Q: What does PBEsol give for the AuAg4In (100) surface (Cmmm, No. 65) (film thickness 8.2 Å)?
A: The workfunction is 4.5 eV.

Task: estimate the r2SCAN result for the Cu_Fe defect in Sr2FeNiO6 (Fm-3m, No. 225) (1-in-4 replacement).
Answer: cell length a 7.598 Å, ⟨d⟩ from the doped site to its 6 NNs 1.931 Å and ΔV_atom/V_atom 0.246 %